Compound & Case & Method & Remark & Result \\
\hline
Si$_{0.5}$Ge$_{0.5}$(001)/SiO$_2$ interface with Si$_{0.5}$Ge$_{0.5}$ pseudomorphically strained to Si & Si dangling bond (backed by two Si and one Ge, a model of the Pb1 centre) near the interface, 1.0 Å into the Si0.5Ge0.5 from interface 1, total charge 0, reaction: Si• + H2O → Si-OH + H & r²SCAN + transition-state theory with a kT/h prefactor & one path at one site in one model; the released atom ends up bonded, not free; an end point may not be fully relaxed; not checked against measurements & order of magnitude, log10(k/s⁻¹), of the forward rate with zero-point vibrational energy correction at 125 °C -6.3; order of magnitude, log10(k/s⁻¹), of the forward rate with zero-point vibrational energy correction at 400 °C 1.8 \\
O vacancy near the Al$_2$O$_3$/In-terminated InP(001) interface & 5.8 Å into the amorphous Al2O3 from interface 1, the upper cation-terminated (001) face of InP against Al2O3, total charge +1, reaction: H in the O vacancy → the vacancy + H on a nearby anion & HISS + transition-state theory with a kT/h prefactor & one path at one site in one model; not checked against measurements & order of magnitude, log10(k/s⁻¹), of the forward rate with zero-point vibrational energy correction at 125 °C -17.3; order of magnitude, log10(k/s⁻¹), of the forward rate with zero-point vibrational energy correction at 400 °C -4.7 \\
normal Si–O bond near the interface of SiO$_2$ with the polar faces of Al$_{0.25}$Ga$_{0.75}$N & 1.6 Å into the amorphous SiO2 from interface 1, the metal face, (0001), of Al0.25Ga0.75N against SiO2, total charge 0, reaction: Si-O + HF → Si-F + H-O & r²SCAN + transition-state theory with a kT/h prefactor & one path at one site in one model; may include a change elsewhere in the stack; not checked against measurements & order of magnitude, log10(k/s⁻¹), of the forward rate with zero-point vibrational energy correction at 125 °C -8.1; order of magnitude, log10(k/s⁻¹), of the forward rate with zero-point vibrational energy correction at 400 °C 0.7; log10(k$_{rev}$/s⁻¹) with zero-point energy correction at 125 °C -21.6; log10(k$_{rev}$/s⁻¹) with zero-point energy correction at 400 °C -7.3 \\
a Ge dangling bond (backed by three Ge) near the interface of Al2O3 on Ge(001) & 0.6 Å into the Ge from interface 2, the lower (001) face of Ge against Al2O3, total charge -1, reaction: Ge-H + H in a bond of the channel → bare Ge + H2 & HSE06 + transition-state theory with a kT/h prefactor & one path at one site in one model; the bonds that change differ from those named; not checked against measurements & order of magnitude, log10(k/s⁻¹), of the forward rate with zero-point vibrational energy correction at 125 °C 6.1; order of magnitude, log10(k/s⁻¹), of the forward rate with zero-point vibrational energy correction at 400 °C 9.1 \\